DFT results

[rev-vdW-DF2//r2SCAN+rVV10] H-adsorbed Si(100) (θ = 1.7 H/nm², clean starting surface: p(2×2), buckled dimers), removal of one surface atom as SiH2(g), 1.18 nm² surface cell (remark: not checked against measurements; an upper bound): E_removal (easiest site found, any ligands from the surface) = 5.81 eV
[rev-vdW-DF2//r2SCAN+rVV10] initially clean Ni(111) after adsorption of 9.6 Cl atoms per nm², removal of one surface atom as Ni(g), 0.62 nm² surface cell (remark: not checked against measurements; an upper bound): E_removal (easiest site found, any ligands from the surface) = 5.02 eV
[rev-vdW-DF2//r2SCAN+rVV10] initially bare wurtzite ZnO(10-10) after O → 2 F substitution of 6.0 O per nm², removal of one surface atom as ZnF2(g), 1.34 nm² surface cell (remark: not checked against measurements; an upper bound): E_removal (easiest site found, any ligands from the surface) = 3.38 eV
[RPBE//r2SCAN+rVV10] Si0.5Ge0.5(100)-(2×1), one H per dimer atom, with 2.4 HCl nm⁻² adsorbed, removal of one surface atom as GeH2(g), 1.23 nm² surface cell (remark: not checked against measurements; a rebuilt layer, which a real surface needn't reach; an upper bound; one random arrangement of the alloy): E_removal (easiest site found, any ligands from the surface) = 1.84 eV